amorphous InGaZnO4 of low density (4.75 g/cm³), O atom (bonded to 2 In and 1 Ga; 3.18 Å from the defect) at interstitial H (charge -1; as a hydroxyl; nearest metals Zn at 2.3 Å, In at 2.6 Å, In at 2.7 Å, In at 2.8 Å and Ga at 2.9 Å) / HSE06 on r²SCAN geometries (remark: such values missed their lab check; a learned potential made the glass; metals trap two of the electrons, and in HSE06 such forms are almost never as stable as charge +1; includes a lasting rearrangement of the glass) / quadrupole coupling C_Q of ¹⁷O: 5.76 MHz